compound, symmetry, case, functional, result
Ga4HgSb4Te, No. 160, "(11-20)-oriented surface, 6.5 Å thick film", DFT-HSE06, EA 4.3 eV
InGaV2O8, P2, -, DFT-PBEsol, electron band mass 1.91 m0
CuNi5Ge2, No. 55, "point defect Si(Ge), 1 in every 8 substituted", DFT-PBEsol, DOS within ~0.4 eV of EF 0.499 states/eV per atom
CuZr2S4, No. 141, "point defect Zn(Cu), 1 in every 4 substituted", PET-OMAD-S (machine-learned potential), substitution energy E_sub -0.1 eV